At the DD-RSH-CAM level, Mo<sub>Al</sub> in ordered Sc<sub>0.125</sub>Al<sub>0.875</sub>N (Cm) (an ordered alloy, on the 2a site with 4 N neighbours at a mean 1.91 Å) (remark: less sure for a partly filled d or f shell) shows a trap level E<sub>t</sub> − E<sub>v</sub> (0/-1) of 4.50 eV and a trap depth E<sub>c</sub> − E<sub>t</sub> (0/-1) of 1.51 eV.